DFT results

1. Ga5Cu12Dy2 (space group R-3m, rhombohedral): r2SCAN bulk modulus 124 GPa
2. GaPt3 (space group P4/mbm, tetragonal): r2SCAN bulk modulus 235 GPa
3. MoTiC2 (space group R-3m, rhombohedral): PBEsol bulk modulus 318 GPa
4. Co4Ni3 (space group P63/m): r2SCAN bulk modulus 224 GPa
5. V15HfCa16O48 (space group P-1, triclinic): r2SCAN+U bulk modulus 185 GPa
6. Fe2TiO5 (ferric titanate) (space group C2/c, monoclinic): r2SCAN+U bulk modulus 205 GPa
7. Cu2Pt (space group I41/amd, tetragonal): r2SCAN+rVV10 bulk modulus 208 GPa
8. CdAg2SiTe3Se (space group Cm, monoclinic): r2SCAN+rVV10 bulk modulus 47 GPa
9. Sc10Pb4C3 (space group I4/mmm): r2SCAN bulk modulus 91 GPa
10. Al3LaGe3 (space group R-3, rhombohedral): r2SCAN+rVV10 bulk modulus 65 GPa
11. GaCoMn (space group P3m1, trigonal): r2SCAN bulk modulus 132 GPa
12. SnZrO4 (space group P2/c, monoclinic): r2SCAN+rVV10 bulk modulus 179 GPa
13. GaNb3O9 (space group C2/c): r2SCAN bulk modulus 21 GPa
14. rhombohedral AlPd: r2SCAN bulk modulus 166 GPa
15. Hf3ScN (space group Pmn21, orthorhombic): PBEsol bulk modulus 123 GPa
16. IrMg6 (space group Cmcm, orthorhombic): r2SCAN bulk modulus 57 GPa